Computed values

1. reaction Rh(C2H4)2(acac)* → Rh(CH3C(O)CHC(CH2)O)(C2H4)2* + H* on Rh(111) precovered with 5.7 NH per nm², 1.57 nm² cell, acac: acetylacetonate: harmonic transition-state theory on rev-vdW-DF2 (remark: this method missed its lab check on clean surfaces' barriers; the barrier may be far too high, as the path may not begin at the reactant's lowest pose; any barrier to entering the layer is left out; may be too fast, as any rise to the separated fragments isn't counted) log10 γ (reaction probability per gas-phase collision with the surface, no blocking by the layer, 300 °C) -6.6
2. reaction SiH3N(CH3)2* → N(CH3)2* + SiH3* on Ru/Si-terminated CsCl-type RuSi(110) precovered with 2.1 tmm per nm², 0.97 nm² cell, tmm: trimethylenemethane: harmonic transition-state theory on RPBE//rev-vdW-DF2 (remark: the layer rearranges into a higher form than its reference, and a lower one may exist; only an estimate, as no saddle converged; may be too fast, as any rise to the separated fragments isn't counted) log10 γ (reaction probability per gas-phase collision with the surface, no blocking by the layer, 300 °C) -18.7
3. IrH(CO)<sub>4</sub>* → Ir(CO)<sub>4</sub>* + H* on Ir(111) precovered with 5.8 CO/nm², in-plane cell area 1.03 nm²: harmonic transition-state theory on r²SCAN+rVV10//rev-vdW-DF2 (remark: the same calculation in rev-vdW-DF2 missed its lab check on clean surfaces' barriers; the layer rearranges into a higher form than its reference, and a lower one may exist; only an estimate, as no saddle converged; may be too fast, as any rise to the separated fragments isn't counted) log10 γ (reaction probability per gas-phase collision with the surface, no blocking by the layer, 300 °C) 0.0
4. CH<sub>3</sub>CH<sub>2</sub>I(a) → C<sub>2</sub>H<sub>5</sub>(a) + I(a) on the Ru(0001) surface with a preadsorbed chlorine density of 5.9 atoms/nm², in-plane cell area 1.02 nm²: harmonic transition-state theory on RPBE//rev-vdW-DF2 (remark: any barrier to entering the layer is left out) log10 γ (reaction probability per gas-phase collision with the surface, no blocking by the layer, 300 °C) -14.2
5. dissociation of Ru(CO)<sub>5</sub>* into Ru(CO)<sub>4</sub>* and CO* on the Al-terminated RuAl(100) slab precovered by C<sub>2</sub>H<sub>5</sub> at 5.0 per nm², in-plane cell area 1.61 nm²: harmonic transition-state theory on RPBE//rev-vdW-DF2 (remark: may be too fast, as any rise to the separated fragments isn't counted) log10 γ (reaction probability per gas-phase collision with the surface, no blocking by the layer, 300 °C) -39.6
6. the reaction MoCp2Cl2* → MoCp2Cl* + Cl* on Mo(110) precovered with 11.4 H per nm², 1.75 nm² cell: harmonic transition-state theory on r²SCAN+rVV10//rev-vdW-DF2 (remark: the same calculation in rev-vdW-DF2 missed its lab check on clean surfaces' barriers; any barrier to entering the layer is left out; may be too fast, as any rise to the separated fragments isn't counted) log10 γ (reaction probability per gas-phase collision with the surface, no blocking by the layer, 300 °C) 0.0
7. reaction Ti(CH3)Cl3* → TiCl3* + CH3* on Al-terminated γ-TiAl(110) precovered with 3.7 CH3CH(CH2)CH3 per nm², in-plane cell area 1.37 nm²: harmonic transition-state theory on r²SCAN+rVV10//rev-vdW-DF2 (remark: the same calculation in rev-vdW-DF2 missed its lab check on clean surfaces' barriers; the saddle has no imaginary mode on a rigid slab; the layer rearranges into a higher form than its reference, and a lower one may exist; may include a further rebuilding of the surface; any barrier to entering the layer is left out; the slab's lower magnetic state isn't used; may be too fast, as any rise to the separated fragments isn't counted) log10 γ (reaction probability per gas-phase collision with the surface, no blocking by the layer, 300 °C) -8.5
8. reaction Ni(iPr-dad)2* → Ni(CH3CH(CH3)NCHCHNC(CH3)CH3)(iPr-dad)* + H* on Ni/Si-terminated NiSi(111) precovered with 1.3 N(CH3)2 per nm², 1.54 nm² cell, iPr-dad: 1,4-diisopropyl-1,4-diazabutadiene: harmonic transition-state theory on RPBE//rev-vdW-DF2 (remark: any barrier to entering the layer is left out; may be too fast, as any rise to the separated fragments isn't counted) log10 γ (reaction probability per gas-phase collision with the surface, no blocking by the layer, 300 °C) -20.3
9. reaction Al(C2H5)2(EtCp)* → Al(C2H5)(EtCp)* + C2H5* on Al-terminated Ni2Al3(10-11): harmonic transition-state theory on r²SCAN+rVV10//rev-vdW-DF2 (remark: the same calculation in rev-vdW-DF2 missed its lab check on barriers) reactive sticking coefficient at 300 °C (log10) 0.0
10. the reaction SiH2I2* → SiH2I* + I* on Si-terminated TaSi2(10-12) precovered with 9.2 Cl per nm², 1.53 nm² cell: harmonic transition-state theory on optB88-vdW//rev-vdW-DF2 (remark: the same calculation in rev-vdW-DF2 missed its lab check on clean surfaces' barriers; the layer has a lower arrangement that the search missed; the barrier may be too high, as the path starts above the reactants' lowest state; the surface itself rearranges; counts from the reactant's rearranged layer; the top may be too high, as its layer is in a higher form than the reactant's; may include a further rebuilding of the surface; the layer is metastable; DFT didn't follow the whole path) log10 γ (reaction probability per gas-phase collision with the surface, no blocking by the layer, 300 °C) -23.2
11. reaction Ti(CH3)2Cp2* → Ti(CH3)Cp2* + CH3* on Si-terminated C54-TiSi2(111) precovered with 2.8 (Cp) per nm², in-plane cell area 1.82 nm²: harmonic transition-state theory on r²SCAN+rVV10//rev-vdW-DF2 (remark: the same calculation in rev-vdW-DF2 missed its lab check on clean surfaces' barriers; any barrier to entering the layer is left out; no saddle, and the path may rise further; may be too fast, as any rise to the separated fragments isn't counted) log10 γ (reaction probability per gas-phase collision with the surface, no blocking by the layer, 300 °C) -0.3
12. Co(CH<sub>2</sub>CHCH<sub>2</sub>)(CO)<sub>3</sub>(ads) → Co(CH<sub>2</sub>CHCH)(CO)<sub>3</sub>(ads) + H(ads) on CoSi<sub>2</sub>(111) (Si termination, I precoverage 6.1 nm⁻²), in-plane cell area 1.49 nm²: harmonic transition-state theory on RPBE//rev-vdW-DF2 (remark: the barrier may be far too high, as the path may not begin at the reactant's lowest pose; the layer rearranges into a higher form than its reference, and a lower one may exist; the search may have missed a lower arrangement of the layer; may be too fast, as any rise to the separated fragments isn't counted) log10 γ (reaction probability per gas-phase collision with the surface, no blocking by the layer, 300 °C) -30.2